Simulation summary

DFT-HSE06 run on Ba4AcIr3O12 [C2/m] finished: calculated bandgap = 1.36 eV